Simulation summary

Formula, Symmetry, Functional, High-frequency dielectric constant ε_∞ (r2SCAN)
Ba₃Pb₅S₈, "P1, triclinic", r2SCAN, 7.75
Rb₂SbCl₂F₃, "Cmc2₁, orthorhombic", r2SCAN, 2.55
K₃TlF₄, "R3m, rhombohedral", r2SCAN, 2.46
CaHgOCl₂, "C2/m, monoclinic", r2SCAN, 3.51
CdInCl₃, "R3m, rhombohedral", r2SCAN, 3.85
NaCaLaF₆, "P3, trigonal", r2SCAN, 2.35
RbHf₂N₃, "I4/mmm, tetragonal", r2SCAN, 6.27
Zn2(BO3)(OH), P21, r2SCAN, 2.80